{"compound": "zirconia (ZrO₂)", "space_group": "#137", "system": "Au atom occupying a Zr lattice site", "method": "DD-RSH-CAM", "remark": "this charge state isn't settled", "shortest Au–O separation, defect charge +3 [Å]": 1.91, "distance of the Au atom from the lattice site, charge +3 [Å]": 0.30, "shortest Au–O separation, defect charge -1 [Å]": 1.96, "distance of the Au atom from the lattice site, charge -1 [Å]": 0.47, "shortest Au–O separation, defect charge -2 [Å]": 2.15, "distance of the Au atom from the lattice site, charge -2 [Å]": 0.23}